Calculated properties

crystal  space group  method  B/G  longitudinal wave speed c_L [km s⁻¹]  speed of sound (transverse waves) [km s⁻¹]  average speed of sound [km s⁻¹]  Debye temp. [K]  minimum lattice thermal conductivity [W m-1 K-1]
Bi2CuFeO6  R3, rhombohedral  r2SCAN+U  2.11  4.76  2.57  2.86  372  1.0
La3AuSnS7  P63, hexagonal  r²SCAN  2.02  4.33  2.36  2.64  272  0.61